Calculated properties

When a surface O atom (bonded to 2 Ru, and to Hf of the adsorbate; 0.5 Å above the adsorbate-free surface's top heavy atom) beside intact adsorbed HfI4 on Ru(0001) slab with an ordered (2×2) overlayer of O adatoms in threefold hcp positions (¼ monolayer) (at a coverage of 0.99/nm²) is calculated with r2SCAN+rVV10 (remark: partly dissociated, with a bond stretched by over 18%; a bond of the surface opens), the shortest bond length O-Ru is 2.14 Å, the longest bond length O-Ru is 2.19 Å and the bond length O-Hf (to the adsorbate) is 1.92 Å.